formula  space group  system  theory  remark  surface energy [J/m²]
monoclinic Ag₂HgGeTeS₃  Cm  (111) face  r²SCAN+rVV10  -  0.41
orthorhombic Al₃SbAs₂  Imm2  (010) face  r²SCAN+rVV10  -  0.86
Ta19Pt3Zn8  Cm  (130) surface  DFT (r2SCAN)  -  2.41
trigonal Ca₂BeZn₃P₄  P3̄m1  (0001) face  DFT (r2SCAN)  -  0.57
CsCl-type TiRe  -  (100) face  DFT (PBEsol)  -  3.16
SrNdAlGeO6  P42/m  (211) surface  DFT (r2SCAN)  -  1.50
Tm3Bi13O24  R3  (10-11) surface  DFT (r2SCAN)  -  0.46
rhombohedral NaFe(CO₃)(SeO₃)  R3  (011̄8) face  r²SCAN+U+rVV10  perhaps lowered by a distortion  0.55
trigonal Al₃BC₃  P3̄c1  (112̄1) face  DFT (r2SCAN)  -  1.95
monoclinic GdCd₇Zn₈AsTe₇Se₈  Cm  (113̄) face  r²SCAN+rVV10  -  0.49
orthorhombic BeZn₂Si₃As₆  Pna2₁  (310) face  DFT (r2SCAN)  may be polar  0.75
tetragonal ordered Ba₀.₅Sr₀.₅H₂  P4/mmm  (100) face  DFT (r2SCAN)  -  0.39
orthorhombic Hf₃AgTe  Cmcm  (010) face  r²SCAN+rVV10  -  0.55
orthorhombic SrCu₂SiSe₄  I222  (010) face  DFT (r2SCAN)  -  0.24
cubic TaRe  Pm3̄m  (211) face  DFT (r2SCAN)  -  3.69
monoclinic PtZn₃  Cm  (001) face  DFT (r2SCAN)  -  1.32